First-principles data

## Sc2GeSiO7 [Cm]
DFT-PBEsol results
remark: doubtful
m_h* (harmonic average over directions): 2.901 m_e

## ThTi2O6 [C2/m], +3% uniaxial strain along [001]
DFT-r2SCAN results
m_h* (harmonic average over directions): 1.437 m_e
strain energy: 7.953 meV per atom
uniaxial normal stress (compression negative): 6.397 GPa

## Al2Se3 [R3], +0.75% biaxial strain in the (0001) plane
PBE+D4 results
m_h* (harmonic average over directions): 1.185 m_e
strain energy: 0.806 meV per atom
mean biaxial stress (tension positive): 0.710 GPa

## Cu2ScGaO4 [P-3m1]
DFT (LDA) results
m_h* (harmonic average over directions): 1.237 m_e

## Sn3GeSi2N8 [Pm]
DFT-PBEsol results
remark: doubtful
m_h* (harmonic average over directions): 1.494 m_e

## KScHf2O6 [Amm2], at 5 GPa
AM05 results
m_h* (harmonic average over directions): 1.721 m_e

## In3Al4P3As4 [R3m]
DFT-PBE results
m_h* (harmonic average over directions): 0.240 m_e

## Ge2As2Te5 [P-3m1], -0.8% biaxial strain in the (0001) plane
DFT (LDA) results
remark: doubtful: the gap is so narrow that the bands may be inverted
m_h* (harmonic average over directions): 0.098 m_e

## Cd2ZnSe3 [I-4m2], +3% biaxial strain in the (001) plane, other dimensions held
DFT-r2SCAN results
m_h* (harmonic average over directions): 0.249 m_e
strain energy: 15.54 meV per atom
mean biaxial stress (tension positive): 3.113 GPa

## Ge3Si3N8 [C2], -0.5% uniaxial strain along [100]
GLLB-SC results
remark: doubtful
m_h* (harmonic average over directions): 1.375 m_e

## HfZrGe2O8 [I-4], -2% biaxial strain in the (001) plane
DFT-r2SCAN results
m_h* (harmonic average over directions): 1.466 m_e
strain energy: 13.85 meV per atom
mean biaxial stress (tension positive): -10.51 GPa

## AlBN2 [Cm], +1% biaxial strain in the (001) plane, other dimensions held
PW91 results
remark: doubtful
m_h* (harmonic average over directions): 0.983 m_e